[r2SCAN] Y3P2Se [I4/mmm]: plasma frequency = 4.31 eV, rms Fermi velocity = 8.17 ×10⁵ m/s, resistivity times mean free path = 22.0 ×10⁻¹⁶ Ω m², lowest plasma frequency = 4.14 eV, highest plasma frequency = 4.39 eV, resistivity times mean free path along best axis = 20.8 ×10⁻¹⁶ Ω m²
[r2SCAN] MgZn13 [Fm-3c]: plasma frequency = 4.76 eV, rms Fermi velocity = 10.2 ×10⁵ m/s, resistivity times mean free path = 23.3 ×10⁻¹⁶ Ω m²
[r2SCAN] RhPdGe2 [P2_1/m]: plasma frequency = 3.72 eV, rms Fermi velocity = 4.92 ×10⁵ m/s, resistivity times mean free path = 20.4 ×10⁻¹⁶ Ω m², lowest plasma frequency = 2.69 eV, highest plasma frequency = 4.90 eV, resistivity times mean free path along best axis = 14.4 ×10⁻¹⁶ Ω m²
[r2SCAN] Sc4NiRh2 [R-3m]: plasma frequency = 4.09 eV, rms Fermi velocity = 4.80 ×10⁵ m/s, resistivity times mean free path = 14.5 ×10⁻¹⁶ Ω m², lowest plasma frequency = 4.08 eV, highest plasma frequency = 4.09 eV, resistivity times mean free path along best axis = 14.4 ×10⁻¹⁶ Ω m²
[r2SCAN+rVV10] Nb2PtSe4S2 [C2/m]: plasma frequency = 2.16 eV, rms Fermi velocity = 4.84 ×10⁵ m/s, resistivity times mean free path = 55.3 ×10⁻¹⁶ Ω m², lowest plasma frequency = 0.36 eV, highest plasma frequency = 3.59 eV, resistivity times mean free path along best axis = 21.0 ×10⁻¹⁶ Ω m²
[r2SCAN+rVV10] Ta2NiTe5 [Cmcm]: plasma frequency = 1.02 eV, rms Fermi velocity = 2.29 ×10⁵ m/s, resistivity times mean free path = 127 ×10⁻¹⁶ Ω m², lowest plasma frequency = 0.30 eV, highest plasma frequency = 1.63 eV, resistivity times mean free path along best axis = 54.2 ×10⁻¹⁶ Ω m²
[r2SCAN] ScAgAl2 [P4/mmm]: plasma frequency = 5.80 eV, rms Fermi velocity = 7.30 ×10⁵ m/s, resistivity times mean free path = 11.2 ×10⁻¹⁶ Ω m², lowest plasma frequency = 5.79 eV, highest plasma frequency = 5.81 eV, resistivity times mean free path along best axis = 11.0 ×10⁻¹⁶ Ω m²
[r2SCAN] Ca3InO [Pm-3m]: plasma frequency = 3.76 eV, rms Fermi velocity = 4.46 ×10⁵ m/s, resistivity times mean free path = 18.1 ×10⁻¹⁶ Ω m², spin polarisation of current = -23 %
[r2SCAN+rVV10] La6Rh2IrTe3 [C2/m]: plasma frequency = 3.29 eV, rms Fermi velocity = 4.51 ×10⁵ m/s, resistivity times mean free path = 21.4 ×10⁻¹⁶ Ω m², lowest plasma frequency = 3.16 eV, highest plasma frequency = 3.46 eV, resistivity times mean free path along best axis = 18.7 ×10⁻¹⁶ Ω m²
[r2SCAN] ZrNbB4 [P6/mmm]: plasma frequency = 6.99 eV, rms Fermi velocity = 8.98 ×10⁵ m/s, resistivity times mean free path = 9.25 ×10⁻¹⁶ Ω m², lowest plasma frequency = 6.57 eV, highest plasma frequency = 7.19 eV, resistivity times mean free path along best axis = 8.70 ×10⁻¹⁶ Ω m²
[r2SCAN] Ti2TaC2 [C2/c]: plasma frequency = 3.98 eV, rms Fermi velocity = 4.36 ×10⁵ m/s, resistivity times mean free path = 14.1 ×10⁻¹⁶ Ω m², lowest plasma frequency = 3.19 eV, highest plasma frequency = 4.64 eV, resistivity times mean free path along best axis = 10.9 ×10⁻¹⁶ Ω m²
[r2SCAN+rVV10] Ba2Bi4Sb [I4/mmm]: plasma frequency = 5.13 eV, rms Fermi velocity = 7.91 ×10⁵ m/s, resistivity times mean free path = 15.9 ×10⁻¹⁶ Ω m², lowest plasma frequency = 4.18 eV, highest plasma frequency = 5.54 eV, resistivity times mean free path along best axis = 13.7 ×10⁻¹⁶ Ω m²